First-principles data

adsorbate-free W(110) against non-crystalline Si3N4 with 4.3 NH2 and 4.3 NH per square nanometre, initial uptake of tetrakis(dimethylamido)hafnium after the inhibitor hexafluoroacetylacetone (enol) (100 Pa; a layer with a one-molecule gap in each cell wherever it stays), partial pressure of the precursor: 10 Pa / transition-state theory on r2SCAN+rVV10 (no better than guessing on published processes) (remark: this method missed its lab check on sticking probabilities; first steps on ideal surfaces, not a film's selectivity; one patch of a glass that a learned potential made; the slab has a lower form; this approach missed its lab check on selectivity; uptake on Si3N4 may be too low; uptake on W(110) may be too high) / log10 of the uptake rate ratio of W(110) to Si3N4 at 150 °C 2.6 / log10 of the uptake rate ratio of W(110) to Si3N4 at 250 °C 3.7 / log10 of the uptake rate ratio of W(110) to Si3N4 at 350 °C 3.5